Simulation summary

According to DD-r²SCANH, cubic Ca2SiO4 (#227) has a theoretical band gap of 5.70 eV.

At the r2SCAN level, orthorhombic CuGaO3 (#33) shows a density of 6.03 g/cm³, an energy above competing phases of 96 meV/atom and a cohesive energy of 4.31 eV/atom.

At the r2SCAN level, rhombohedral Rh2Si3Bi (#166) shows an energy of formation of -0.20 eV per atom.

At the r2SCAN level, Zn2O (P42/mmc) shows a net moment of 0.00 μB per atom.

At the r²SCAN+U, without spin-orbit coupling, averaged at 300 K, over all directions level, Mg3VO4 (R-3m) shows a mean hole mass of 6.35 mₑ.

According to r²SCAN+U, Cu2PtRuO5 (P-1) has a net moment of 0.00 μB per atom.

According to r²SCAN+DMFT at 600 K with a fixed double counting, paramagnetic, cubic Nb12Mn3Sn (#202) (double counting: fixed, bands: r2scan, kelvin: 600) has a paramagnet's gap by DMFT of 0.0 eV, a mass enhancement by DMFT of 1.31, an electronic heat capacity coefficient γ by DMFT, per formula unit of 53.5 mJ/(mol K²), a paramagnet's largest lasting local moment along one axis by DMFT of 0.93 μB and a largest instantaneous local moment along one axis by DMFT of 2.32 μB.

According to r2SCAN, Hf2TiO6 (C2/c) has a volume of 10.9 Å³ per atom.

According to derived from diffusion Monte Carlo on cohesion (with LDA's fixed nodes) and from the RPA on formation and cohesion (on r²SCAN's orbitals), rhombohedral NaSb2Si2O6N (#155) has a shortfall of the RPA's cohesive energy of 0.21 eV per atom.

According to HSE06, ZnTiN2 (R-3m) has a theoretical least direct gap of 2.30 eV.

According to r2SCAN, orthorhombic Be10Si3O16 (#31) has a volume of 8.2 Å³ per atom.

According to r²SCAN+U, tetragonal SrCaCrTiO6 (#86) has an energy of formation of -3.04 eV per atom.